First-principles data

crystal  system  method  remark  C_Q(¹⁷O) [MHz]
amorphous In-Zn mixed oxide with a molar In-to-Zn ratio of 5:1  O atom (bonded to 3 In at 2.09 to 2.13 Å) (the lower in coupling of 2 such), pristine structure from quench run 6  r2SCAN with semicore states  such values missed their lab check; a learned potential made the glass  3.50
amorphous In-Ga mixed oxide with a molar In-to-Ga ratio of 1:2  O atom (bonded to 2 In and 1 Ga at 1.89 to 2.15 Å), pristine structure from quench run 8  r2SCAN with semicore states  such values missed their lab check; a learned potential made the glass  4.91